Computed values

| formula | symmetry | theory | result |
|---|---|---|---|
| LuMoO4 | #15 | HSE06 hybrid DFT | calculated lowest direct bandgap 1.67 eV |
| ordered AlAs0.5P0.5 | #115 | HSE06 hybrid DFT | calculated lowest direct bandgap 2.13 eV; calculated fundamental gap including spin–orbit effects 1.82 eV; density ρ 3.06 g/cm3; energy relative to competing phases 8 meV/atom |